Computed values

At the PET-OMat-S (machine-learned potential) level, Fe2Mn5Pt7 in P4/mmm (remark: not the ground state) shows a single-crystal elastic constant C11 of 138.3 GPa, a single-crystal elastic constant C12 of 200.1 GPa, a single-crystal elastic constant C13 of 117.0 GPa, a single-crystal elastic constant C33 of 213.9 GPa and a single-crystal elastic constant C44 of 82.74 GPa.
At the r²SCAN level, Pb4S2SeTe in P3m1 shows a single-crystal elastic constant C11 of 37.42 GPa, a single-crystal elastic constant C12 of 42.45 GPa, a single-crystal elastic constant C13 of 26.30 GPa, a single-crystal elastic constant C33 of 22.67 GPa and a single-crystal elastic constant C44 of 7.14 GPa.
According to MACE-MPA-0 (machine-learned potential), GaO3Sb in R3m has a single-crystal elastic constant C11 of 185.5 GPa, a single-crystal elastic constant C12 of 93.30 GPa, a single-crystal elastic constant C13 of 11.00 GPa, a single-crystal elastic constant C33 of 130.9 GPa and a single-crystal elastic constant C44 of 2.22 GPa.
At the PET-OMat-S+D3(BJ) (machine-learned potential) level, Cl6PtSr in R-3m shows a single-crystal elastic constant C11 of 13.08 GPa, a single-crystal elastic constant C12 of 10.41 GPa, a single-crystal elastic constant C13 of 25.27 GPa, a single-crystal elastic constant C33 of 76.03 GPa and a single-crystal elastic constant C44 of 26.82 GPa.
According to MACE-MPA-0 (machine-learned potential), K3MoS4 in I-43m has a single-crystal elastic constant C11 of 27.95 GPa, a single-crystal elastic constant C12 of 0.98 GPa and a single-crystal elastic constant C44 of -6.65 GPa.
At the r²SCAN level, TiIr2Al in Fm-3m (remark: doubtful: the cell is unstable against strain in DFT) shows a single-crystal elastic constant C11 of 20.94 GPa, a single-crystal elastic constant C12 of 353.8 GPa and a single-crystal elastic constant C44 of 114.9 GPa.
At the PET-OMat-S (machine-learned potential) level, Ga2ReTi2 in P4/mbm shows a single-crystal elastic constant C11 of 105.1 GPa, a single-crystal elastic constant C12 of 329.5 GPa, a single-crystal elastic constant C13 of 99.14 GPa, a single-crystal elastic constant C33 of 230.2 GPa and a single-crystal elastic constant C44 of 117.0 GPa.
At the DFT-LDA level, NaLiHgTe2 in I-4m2 (remark: doubtful: the cell is unstable against strain in DFT) shows a single-crystal elastic constant C11 of 54.48 GPa, a single-crystal elastic constant C12 of 8.14 GPa, a single-crystal elastic constant C13 of 14.78 GPa, a single-crystal elastic constant C33 of 64.05 GPa and a single-crystal elastic constant C44 of -13.68 GPa.
At the GGA-PBEsol level, HgS2Sn in P3m1 (remark: doubtful: the cell is unstable against strain in DFT) shows a single-crystal elastic constant C11 of 78.73 GPa, a single-crystal elastic constant C12 of 23.37 GPa, a single-crystal elastic constant C13 of 4.67 GPa, a single-crystal elastic constant C33 of 14.88 GPa and a single-crystal elastic constant C44 of -3.06 GPa.
According to SevenNet-l3i5 (machine-learned potential), CuPdSb4 in P4/mmm has a single-crystal elastic constant C11 of 90.16 GPa, a single-crystal elastic constant C12 of 101.0 GPa, a single-crystal elastic constant C13 of 79.47 GPa, a single-crystal elastic constant C33 of 107.4 GPa and a single-crystal elastic constant C44 of -5.82 GPa.
At the SevenNet-0 (machine-learned potential) level, MgHfO3 (magnesium hafnate) in P4mm (remark: doubtful: the cell is unstable against strain in DFT) shows a single-crystal elastic constant C11 of 208.2 GPa, a single-crystal elastic constant C12 of 27.76 GPa, a single-crystal elastic constant C13 of 87.80 GPa, a single-crystal elastic constant C33 of 103.2 GPa and a single-crystal elastic constant C44 of -183.3 GPa.
At the MACE-MPA-0 (machine-learned potential) level, AgAl5CoCu in P3m1 shows a single-crystal elastic constant C11 of 163.5 GPa, a single-crystal elastic constant C12 of 99.34 GPa, a single-crystal elastic constant C13 of 55.56 GPa, a single-crystal elastic constant C33 of 159.4 GPa and a single-crystal elastic constant C44 of 27.33 GPa.
According to PET-MAD-S 1.6+D3(BJ) (machine-learned potential), Ag3KLiNaP2 in R3m (remark: doubtful: the cell is unstable against strain in DFT) has a single-crystal elastic constant C11 of -38.43 GPa, a single-crystal elastic constant C12 of 128.8 GPa, a single-crystal elastic constant C13 of 23.23 GPa, a single-crystal elastic constant C33 of 69.66 GPa and a single-crystal elastic constant C44 of -14.00 GPa.
At the PET-OMat-S (machine-learned potential) level, Si5TaTi4 in P4/mmm shows a single-crystal elastic constant C11 of 227.3 GPa, a single-crystal elastic constant C12 of 75.94 GPa, a single-crystal elastic constant C13 of 112.2 GPa, a single-crystal elastic constant C33 of 234.8 GPa and a single-crystal elastic constant C44 of 51.90 GPa.
According to SevenNet-l3i5 (machine-learned potential), Ba6IrO in P-31m has a single-crystal elastic constant C11 of 1.95 GPa, a single-crystal elastic constant C12 of 0.70 GPa, a single-crystal elastic constant C13 of 0.66 GPa, a single-crystal elastic constant C33 of 52.24 GPa and a single-crystal elastic constant C44 of -0.06 GPa.
At the MACE-MPA-0 (machine-learned potential) level, Cl6CsIn2La in R3 shows a single-crystal elastic constant C11 of 14.63 GPa, a single-crystal elastic constant C12 of 17.37 GPa, a single-crystal elastic constant C13 of 10.13 GPa, a single-crystal elastic constant C33 of 13.54 GPa and a single-crystal elastic constant C44 of 3.13 GPa.
At the PET-OMat-S (machine-learned potential) level, CoIr in Pm-3m (in the IrAl lattice) shows a single-crystal elastic constant C11 of 85.25 GPa, a single-crystal elastic constant C12 of 185.7 GPa and a single-crystal elastic constant C44 of 112.5 GPa.
According to GGA-PBEsol, TiC (titanium(IV) carbide) in P-6m2 (remark: doubtful: the cell is unstable against strain in DFT) has a single-crystal elastic constant C11 of 367.9 GPa, a single-crystal elastic constant C12 of 103.4 GPa, a single-crystal elastic constant C13 of 171.6 GPa, a single-crystal elastic constant C33 of 457.8 GPa and a single-crystal elastic constant C44 of -75.74 GPa.
According to optB88-vdW, NbOs3 in Pm-3m (remark: doubtful) has a single-crystal elastic constant C11 of 498.1 GPa.
At the PET-OMAD-S+D3(BJ) (machine-learned potential) level, HfMo2Se8 in P-3m1 (remark: doubtful: it relaxed to a cell whose proportions differ from the given one's by over 8%) shows a single-crystal elastic constant C11 of 52.87 GPa, a single-crystal elastic constant C12 of 72.18 GPa, a single-crystal elastic constant C13 of 24.89 GPa, a single-crystal elastic constant C33 of 26.96 GPa and a single-crystal elastic constant C44 of 9.73 GPa.
According to rVV10, USn in Pm-3m (remark: doubtful: the cell is unstable against strain in DFT) has a single-crystal elastic constant C11 of 57.02 GPa, a single-crystal elastic constant C12 of 80.94 GPa and a single-crystal elastic constant C44 of 41.49 GPa.
According to SOGGA, PbCdSe2 in I-42d (remark: doubtful: the cell is unstable against strain in DFT) has a single-crystal elastic constant C11 of 51.28 GPa, a single-crystal elastic constant C12 of 42.54 GPa, a single-crystal elastic constant C13 of 39.90 GPa, a single-crystal elastic constant C33 of 39.32 GPa and a single-crystal elastic constant C44 of -0.79 GPa.